Calculated properties

monoclinic CaOCl (#12) by r2SCAN+D3(BJ) => formation energy -2.49 eV atom⁻¹
rhombohedral Hf$_{2}$Ti$_{2}$Ru (#166) by WC => formation energy -0.37 eV atom⁻¹
orthorhombic LaZrNi$_{2}$ (#38) by MACE-MPA-0 (machine-learned potential) => formation energy -0.29 eV atom⁻¹
tetragonal HfTeH$_{2}$ (#107) by RPA@r2SCAN => formation energy -0.55 eV atom⁻¹